Simulation summary

| Crystal | Space group | Theory | Result |
|---|---|---|---|
| Ba2CeNpS6 | P21/c | r²SCAN+rVV10 | electron density-of-states effective mass 26 mₑ; conduction band effective density of states Nc at 300 K 3.4e+21 cm⁻³; splitting between the lowest CB and the next like-spin CB 0.00 eV; spin splitting between the conduction band edges 0.03 eV; hole effective mass 2.6 mₑ; density of states effective mass of holes 1.7 mₑ |
| Rb₂AgRhBr₆ | P-3m1 | r²SCAN+rVV10 | electron density-of-states effective mass 2.7 mₑ; conduction band effective density of states Nc at 300 K 1.1e+20 cm⁻³; energy distance from the lowest conduction band to the next 0.45 eV; hole effective mass 3.0 mₑ; density of states effective mass of holes 5.6 mₑ; hole effective density of states (Nv) at 300 K 3.3e+20 cm⁻³ |
| Na3PuI6 | C2 | HSE06 | calculated smallest direct band-gap energy Eg,dir 3.00 eV |
| Cs3Cr2Cl7 | I4/mmm | HSE06 | maximum magnitude of the atomic-sphere moment μ(Cr) 3.51 Bohr magnetons |
| Co₂PdGe₂ | P4/mbm | r²SCAN | plasma frequency 3.36 eV; vF,rms 3.39 ×10⁵ m/s; electrical resistivity times electron MFP 15.4 ×10⁻¹⁶ Ω m²; lowest plasma frequency ωp 2.93 eV; max. plasma freq. 4.10 eV; ρ0λ along the best axis 10.2 ×10⁻¹⁶ Ω m² |
| Cu2SiTe2Se | Cmc21 | r²SCAN | bulk/shear modulus ratio 2.15; longitudinal sound velocity 4.21 km/s; shear wave velocity 2.26 km/s; mean sound velocity vm 2.52 km/s; ΘD 260 K; κL,min 0.58 W/(m K) |
| Ca₃Cu | P4/mmm | r²SCAN | Fermi-level density of states 0.93 per eV per atom |
| NiPtCu | P4/nmm | r²SCAN | average Bader charge of Ni 0.23 e; average Bader charge of Pt -0.43 e; average Bader charge of Cu 0.20 e |